DFT results

According to r2SCAN, one I atom captured by the N monovacancy in TiAlN2 (space group I41/amd) (I, neighbours: 3×Al, 3×Ti, 10×N) (remark: not checked against measurements; the small cell strains the interstitial, raising its energy; the small cell strains the trapped impurity, raising its energy) has an interstitial I–vacancy binding energy without zero-point correction (positive = attractive) of 5.89 eV and an interstitial I–vacancy binding energy including zero-point energy (positive = attractive) of 5.89 eV.

At the r²SCAN+rVV10 on rescaled r²SCAN geometries level, I trapped at a vacancy of Si in CoSi (space group P213) (I next to 7 Co and 6 Si) (remark: not checked against measurements; the small cell strains the interstitial, raising its energy) shows an interstitial I–vacancy binding energy without zero-point correction (positive = attractive) of 8.84 eV and an energy released when the vacancy captures an interstitial I atom (positive if exothermic, with r²SCAN zero-point correction) of 8.84 eV.

At the r2SCAN level, I trapped at a vacancy of Ir in IrSi (space group Pnma) (I next to 6 Si and 4 Ir) (remark: not checked against measurements; the lowest interstitial has a host atom off its site, which may take a high barrier to reach; the small cell strains the interstitial, raising its energy) shows an interstitial I–vacancy binding energy without zero-point correction (positive = attractive) of 2.06 eV and an interstitial I–vacancy binding energy including zero-point energy (positive = attractive) of 2.06 eV.

According to r2SCAN, I trapped at a vacancy of C in TiC (space group Fm-3m) (I next to 6 Ti and 12 C) (remark: not checked against measurements; the small cell strains the interstitial, raising its energy; the small cell strains the trapped impurity, raising its energy) has an interstitial I–vacancy binding energy without zero-point correction (positive = attractive) of 4.00 eV and an interstitial I–vacancy binding energy including zero-point energy (positive = attractive) of 4.00 eV.